Computed values

r2SCAN meta-GGA gives CrGa2Sb2 (010) (Ibam, #72) (thickness t = 11.7 Å) a DOS within ~0.2 eV of E_F of 0.200 states/eV per atom and a largest on-site spin moment of 2.413 Bohr magnetons.
r2SCAN+rVV10 predicts that CsAgBiCl6 (C2, #5) (remark: doubtful: the average over energy may be far from the value at the Fermi level itself, and can even change the other way) has a DOS within ~0.2 eV of E_F of 0.601 states/eV per atom.
r2SCAN meta-GGA gives Co8Al (110) (I4/mmm, #139) (thickness t = 10.5 Å) a DOS within ~0.2 eV of E_F of 0.628 states/eV per atom, a spin polarization near the Fermi level of -48.99 % and a largest on-site spin moment of 1.937 Bohr magnetons.
HSE06 hybrid DFT predicts that BaSrMgPd (11-20) (R3m, #160) (thickness t = 6.9 Å) has a DOS within ~0.2 eV of E_F of 0.612 states/eV per atom.
r2SCAN meta-GGA predicts that the (100) surface of BaCuBi (I41md) (9.4 Å film) has a DOS within ~0.2 eV of E_F of 0.284 states/eV per atom.
DFT (PBEsol) predicts that Ni3Fe (0001) (P63/mmc, #194) (thickness t = 4.0 Å) has a DOS within ~0.2 eV of E_F of 1.160 states/eV per atom, a spin polarization near the Fermi level of -74.23 % and a largest on-site spin moment of 2.878 Bohr magnetons.
DFT (PBEsol) predicts that TaNb2Al9 (100) (C2/m, #12) (thickness t = 12.8 Å) has a DOS within ~0.2 eV of E_F of 0.630 states/eV per atom.
HSE06 hybrid DFT gives a (110) surface slab of Hf3MoRu2 (thickness of about 11 Å, with substitution of the outermost Ru by Ir) a DOS within ~0.2 eV of E_F of 0.615 states/eV per atom.
PBEsol+SOC gives a two-dimensional crystal of MnPdTe2 (R3m, #160) (1-layer slab) a DOS within ~0.2 eV of E_F of 0.523 states/eV per atom, a largest on-site spin moment of 3.646 Bohr magnetons and a largest orbital moment magnitude on any atom of 0.023 Bohr magnetons.
DFT (PBEsol) gives Sc2ZrGa2 (101) (P4/mbm, #127) (thickness t = 12.3 Å) (remark: doubtful: the cells may differ in a second way, such as a distortion that only some of them made, so their differences needn't come from the stated change) a DOS within ~0.2 eV of E_F of 1.078 states/eV per atom.
HSE06 hybrid DFT gives Ru2RhAl3 (110) (P4/mmm, #123) (thickness t = 4.2 Å) a DOS within ~0.2 eV of E_F of 0.426 states/eV per atom.
DFT (PBEsol) predicts that BaPdSbO6 (11-20) (P312, #149) (thickness t = 5.3 Å) has a DOS within ~0.2 eV of E_F of 0.624 states/eV per atom.